At the PBEsol ΔSCF on r2SCAN+rVV10 geometries level, a C atom (bonded to 2 H and C, and to Zn of the surface) of intact adsorbed C2H4 on hydroxylated wurtzite ZnO(0001), with 5.6 bridging OH per nm² (coverage 0.92 per nm²) (remark: not checked against measurements; the slab has an unscreened polarization field; a bond of the surface opens) shows a core-level C 1s binding-energy shift (relative to C bonded to 2 H and C in gaseous C2H4) of -4.17 eV. At the RPBE on r2SCAN geometries level, the Mg_i defect in HfN in Fm-3m (remark: not checked against measurements) shows a solution energy (against bulk Mg) of 9.52 eV. According to ωB97M-V/SMD//B3LYP-D4, the aqueous cleavage of the Hf-O bond of Hf(OH)3-OY(OH)2(H2O) (a cluster model of doped or mixed HfO2) by F⁻ (pathway with the entering group first bound to the metal, at 1 M etchant with 3 more explicit waters) (remark: this method missed its lab check; includes the metal's uptake of water; the metal may hold too few waters; forms with a further bridge, which can be much lower, were left out) has a Gibbs energy of the reactant complex relative to the separated reactants (25 °C) of -87.3 kJ/mol, a Gibbs energy of the first transition state relative to the separated reactants (Hf-F forms, 25 °C) of -54.7 kJ/mol, a Gibbs energy of the intermediate relative to the separated reactants (with the bond whole and a new group other than water on the metal, 25 °C) of -114.0 kJ/mol, a Gibbs energy of the second transition state relative to the separated reactants (Hf-O breaks, 25 °C) of -61.2 kJ/mol and a Gibbs energy of the product complex relative to the separated reactants (25 °C) of -88.2 kJ/mol. According to rev-vdW-DF2, chd adsorbed on Ru(0001) precovered with 0.6 cymene per nm² (1.59 nm² cell, chd: 1,3-cyclohexadiene, cymene: p-cymene) (remark: this method missed its lab check on clean surfaces; the clean surface's cell may differ in width) has a change in adsorption energy from the clean surface (positive if weaker) of 0.31 eV.